Formula; Space group; System; Functional; Relative change in the (001) interplanar spacing [%]
MnFeNi6; P4/mmm; (001) plane strained biaxially by +1%; DFT (PBE); -1.123
SnSi4C5; I-4m2; +1.5% biaxial strain in the (001) plane; DFT (PBE); -1.092
BaSrHf2O6; P4/mmm; (001) plane strained biaxially by +1.5%; DFT (PBEsol); -0.641
α-cristobalite germanium(IV) oxide; -; (001) plane strained biaxially by +2.4%; DFT (PBEsol); -0.936
LuBa2Cu3O6; P4/mmm; (001) plane strained biaxially by -2.4%; r2SCAN meta-GGA; 2.261
In2GaAs3; I-4m2; (001) plane strained biaxially by -1.5%; DFT (PBEsol); 1.545
IrPtAl2; P4/mmm; +2% biaxial strain in the (001) plane; DFT (PBE); -2.952
In3GaP4; P-4m2; (001) plane strained biaxially by +0.8%; DFT (PBE); -0.804